DFT results

rev-vdW-DF2 on r2SCAN+rVV10 geometries predicts that the reaction Nb-O + H2O → Nb-OH + H-O of one molecule with one Nb-O bond in Nb2O5 with an amorphous structure (site selected as typical, Nb–O distance 1.91 Å, first shell of 5 O for the attacked Nb and 2 Nb for the leaving O, Nb–O–Nb = 151°) (remark: the same calculation in r2SCAN+rVV10 missed its lab check on reaction energies; a learned potential made the glass; other bonds change too; the search is unsure in glasses with a metal; the attacked bond doesn't fully break) has a reaction energy (from the free gas and the empty glass, negative if favourable) of -0.44 eV.